| Crystal | Symmetry | Functional | Density of states at the Fermi level [per eV per atom] |
|---|---|---|---|
| ScTi2Pd9 | P4/mmm | r²SCAN | 0.16 |
| orthorhombic Fe1 In2 Pd8 | Immm, no. 71 | r²SCAN | 0.57 |
| ZrZnIn | C2/m | r²SCAN | 0.50 |
| tetragonal Pt6 V1 Zr1 | P4/mmm, no. 123 | r²SCAN | 0.47 |